Relaxed structures from a DFT study of a free-standing (110) film of 8 cation layers cut from cubic (fluorite, Fm-3m) CeO2; with 2 HCl taken up on each face per 42 Å² cell

They can include metastable forms, forms that only their symmetry keeps from distorting, and reference structures, such as a clean host or a free molecule. Many lattices were held, and may come from another functional. Learned potentials proposed many of the starting structures, and made any amorphous part.

A film (16 Ce, 4 Cl, 4 H and 32 O atoms), relaxed in r2SCAN+rVV10:
56
Lattice="5.4268 0 0 0 7.6747 0 0 0 33.6" pbc="T T F"
H 5.331 3.854 6.98
Cl 4.864 0.306 7.466
H 4.876 2.432 7.487
O 4.947 3.387 7.728
Cl 1.721 5.71 9.225
Ce 5.285 0.123 10.102
O 1.133 1.941 10.194
O 3.973 1.957 10.157
Ce 5.284 3.745 10.167
O 4.394 5.761 10.392
Ce 2.625 1.927 11.943
O 1.285 3.972 11.937
O 1.292 7.56 11.914
Ce 2.763 5.775 12.03
O 3.988 0.074 12.051
O 3.983 3.794 12.081
Ce 5.411 0.016 13.92
O 1.331 1.932 13.856
Ce 5.41 3.849 13.932
O 4.081 5.78 13.908
O 4.065 1.922 13.978
O 1.376 5.769 13.953
O 1.342 0.036 15.826
Ce 2.715 1.927 15.831
O 1.347 3.829 15.844
O 4.062 3.872 15.832
Ce 2.701 5.775 15.847
O 4.058 7.668 15.856
O 4.069 1.953 17.744
Ce 5.412 0.019 17.77
O 1.358 1.91 17.775
Ce 5.426 3.846 17.753
O 4.065 5.749 17.768
O 1.353 5.792 17.757
O 4.061 0.024 19.623
O 1.323 3.852 19.648
O 1.369 0.014 19.744
Ce 2.715 1.93 19.681
O 4.045 3.841 19.692
Ce 2.716 5.772 19.669
O 4.138 1.872 21.55
O 4.142 5.827 21.519
Ce 5.362 3.847 21.57
Ce 0.073 0.019 21.657
O 1.407 2.06 21.686
O 1.414 5.649 21.664
O 3.73 3.861 23.208
O 1.565 0.006 23.407
Ce 2.841 5.876 23.434
O 4.152 7.664 23.444
Ce 2.84 1.823 23.499
Cl 0.977 3.91 24.374
O 3.172 6.235 25.873
Cl 3.26 1.643 26.134
H 3.244 7.19 26.114
H 2.786 5.769 26.62

A film (16 Ce, 4 Cl, 4 H and 32 O atoms), relaxed in r2SCAN+rVV10:
56
Lattice="5.4268 0 0 0 7.6747 0 0 0 33.6" pbc="T T F"
H 5.329 3.849 6.985
H 4.862 5.27 7.483
Cl 4.851 7.394 7.462
O 4.927 4.315 7.725
Cl 1.685 2.002 9.224
Ce 5.249 7.582 10.101
Ce 5.246 3.961 10.167
O 1.096 5.762 10.195
O 3.936 5.752 10.156
O 4.357 1.943 10.391
O 1.255 0.147 11.907
O 1.245 3.734 11.942
Ce 2.587 5.779 11.943
Ce 2.725 1.931 12.03
O 3.944 3.913 12.075
O 3.951 7.632 12.056
Ce 5.371 0.016 13.92
O 4.043 1.936 13.909
Ce 5.373 3.857 13.931
O 1.291 5.784 13.855
O 1.337 1.926 13.952
O 4.026 5.772 13.979
O 4.024 0.038 15.838
Ce 2.661 1.931 15.848
O 1.304 3.877 15.821
Ce 2.675 5.778 15.831
O 1.308 7.67 15.845
O 4.019 3.834 15.856
O 1.305 1.956 17.746
Ce 5.388 0.012 17.771
O 4.017 1.913 17.781
Ce 5.374 3.86 17.754
O 1.31 5.752 17.763
O 4.021 5.795 17.757
O 1.312 0.017 19.623
O 4.051 3.864 19.65
O 4.005 0.006 19.747
Ce 2.659 1.933 19.67
O 1.329 3.855 19.693
Ce 2.657 5.775 19.682
O 1.23 1.877 21.525
O 1.236 5.833 21.546
Ce 0.011 3.859 21.571
Ce 5.3 0.011 21.659
O 3.959 2.056 21.661
O 3.967 5.643 21.693
O 1.643 3.846 23.21
O 1.221 0.039 23.446
O 3.808 0.027 23.406
Ce 2.532 1.829 23.435
Ce 2.535 5.883 23.501
Cl 4.397 3.79 24.376
O 2.218 1.474 25.876
H 2.153 0.519 26.119
Cl 2.137 6.071 26.14
H 2.621 1.94 26.615

A film (16 Ce, 4 Cl, 4 H and 32 O atoms), relaxed in r2SCAN+rVV10:
56
Lattice="5.4268 0 0 0 7.6747 0 0 0 33.3" pbc="T T F"
H 5.287 0.035 6.99
Cl 4.864 4.154 7.476
H 4.854 6.281 7.497
O 4.918 7.235 7.741
Cl 1.708 1.874 9.238
Ce 5.273 3.967 10.113
O 1.119 5.787 10.205
O 3.959 5.796 10.17
Ce 5.269 7.588 10.179
O 4.381 1.93 10.402
O 1.278 3.728 11.921
O 1.27 0.14 11.954
Ce 2.749 1.943 12.043
Ce 2.611 5.77 11.955
O 3.974 3.916 12.068
O 3.968 7.637 12.089
Ce 5.397 0.017 13.944
O 4.067 1.939 13.922
Ce 5.395 3.859 13.933
O 1.316 5.765 13.868
O 1.362 1.949 13.965
O 4.05 5.776 13.991
Ce 2.7 5.771 15.844
O 1.329 7.672 15.834
O 4.044 0.041 15.868
Ce 2.686 1.944 15.861
O 4.049 3.837 15.852
O 1.334 3.879 15.858
Ce 5.399 0.015 17.766
O 1.33 1.917 17.759
O 4.042 1.96 17.795
Ce 5.414 3.862 17.785
O 1.336 5.799 17.777
O 4.046 5.755 17.77
O 1.34 3.856 19.631
O 1.355 0.021 19.709
O 4.076 0.01 19.666
Ce 2.685 1.946 19.684
Ce 2.683 5.77 19.695
O 4.032 3.869 19.758
O 1.254 2.016 21.544
Ce 0.037 0.016 21.575
O 1.258 5.697 21.561
O 3.984 1.836 21.667
Ce 5.32 3.863 21.684
O 3.993 5.889 21.702
O 1.717 0.026 23.146
Ce 2.555 2.05 23.449
O 1.25 3.831 23.496
O 3.841 3.846 23.465
Ce 2.558 5.672 23.511
Cl 4.469 0.091 24.334
O 1.897 1.495 25.8
H 1.83 0.529 25.979
Cl 1.884 6.018 26.067
H 1.203 1.925 26.31
